Computed values

compound & space group & case & functional & remark & computed gap between filled and empty levels [eV] \\
\hline
wurtzite indium(III) nitride & P6$_{3}$mc & C$_\text{N}$ center, 1/18 substitution & r2SCAN+D3(BJ)-ATM & doubtful: the moment doesn't fit the electron count, so bands are partly filled on this k-mesh & 0.000 \\